Calculated properties

According to LDA, tetragonal Ca3CuN2O in No. 123 has a mean density of states in a window of roughly ±0.2 eV centred on E_F of 0.488 states/eV per atom.
At the HISS level, rhombohedral xenon (Xe) in No. 166 (pressurized to 4 GPa) shows a computed direct gap E_g,dir of 8.125 eV. Experiment gives Xe (fcc, Fm-3m) at ambient pressure a band gap of 9.3 eV.
According to r2SCAN+D3(BJ), monoclinic IrSnS4 in No. 10 has a formation energy from the elements of -0.54 eV per atom.
According to mTASK, cubic Ba2GaSbO6 in No. 225 has a CBM effective mass of 0.20 m₀.
According to SevenNet-0 (machine-learned potential), monoclinic ordered Ta0.25Nb0.75CoP in No. 6 (pressurized to 9 GPa) has a mean atomic volume of 12.4 A^3/atom.
According to evGW0@r2SCAN, trigonal MgPbSnS3 in No. 156 has a computed direct gap E_g,dir of 1.014 eV.
At the HSEsol level, tetragonal Fe5Pt4Ni in No. 123 shows a magnetic moment of 1.91 μ_B/atom.
At the PBEsol level, rhombohedral Tl6WO12 in No. 148 shows an absorption edge at α = 10 μm⁻¹ of 2.055 eV, a reflectivity at 589 nm of 29.68 %, a real part of the complex refractive index at 589 nm of 3.297, a k at 589 nm of 0.539, a real part of the complex refractive index at 193 nm of 1.760 and a k at 193 nm of 0.808.